InCoSb (F-43m); GAM; near-Fermi-level density of states (DOS, window half-width ≈ 0.4 eV): 0.785 states/eV per atom
Sc4SbS3 (P63/mmc); r²SCAN; near-Fermi-level density of states (DOS, window half-width ≈ 0.4 eV): 0.468 states/eV per atom
hafnium zirconium niobium nitride HfZr2NbN4 (P2/m), substitutional C on the N site (next to 2 Hf, 1 Nb and 3 Zr), 1-in-16 replacement; HSE12s; near-Fermi-level density of states (DOS, window half-width ≈ 0.4 eV): 0.305 states/eV per atom
ordered Sc2AsSe0.5S0.5 (P2/m), substitutional Cl on the S site, 1-in-4 replacement; r2SCAN+SOC; near-Fermi-level density of states (DOS, window half-width ≈ 0.4 eV): 0.429 states/eV per atom
lanthanum palladium silver silicide La2Pd4AgSi3 (P-4m2), substitutional Sb on the Si site (4-fold site), 1-in-12 replacement; r²SCAN; near-Fermi-level density of states (DOS, window half-width ≈ 0.4 eV): 0.516 states/eV per atom
hafnium tantalum tungsten silicide HfTa2WSi2 (Fmm2), substitutional Al on the Si site, 1-in-12 replacement; HSE12s; near-Fermi-level density of states (DOS, window half-width ≈ 0.4 eV): 0.461 states/eV per atom
D022 NbPd3 (I4/mmm), Re substituting for Nb, 1 in 9; HSE06; near-Fermi-level density of states (DOS, window half-width ≈ 0.4 eV): 0.384 states/eV per atom
zirconium niobium iron arsenide ZrNbFe2As2 (Pmn21); r²SCAN; near-Fermi-level density of states (DOS, window half-width ≈ 0.4 eV): 0.658 states/eV per atom